DFT results

Ge₄S₇O (No. 8)
functional: LDA
electron band mass: 0.40 mₑ

PtCu₃Ag₂ (No. 164)
functional: OFR2
enthalpy of formation: 0.0 eV/atom